DFT results

formula & system & functional & remark & initial-state O 1s binding-energy shift (relative to its element's mean in the defect-free film) [eV] & initial-state O 1s binding-energy shift (relative to the same atom without the defect) [eV] \\
\hline
InGaZnO$_{4}$ in the amorphous phase & O atom (bonded to 2 Ga and 1 Zn; 3.41 Å from the defect) at an O vacancy holding one H (charge -1; as H on metal; the missing O was bonded to 3 In and 1 Zn; nearest metals Zn at 1.5 Å, Zn at 1.7 Å, Zn at 1.8 Å, Zn at 2.4 Å and Zn at 3.2 Å) & DFT (r2SCAN) & not checked against measurements; a learned potential made the glass; metals trap two of the electrons, and in HSE06 such forms are almost never as stable as charge +1; includes a lasting rearrangement of the glass; without the cell's charged background, about 0.2 eV higher per unit of positive charge; with the core hole its sign may differ & -0.53 & 0.06 \\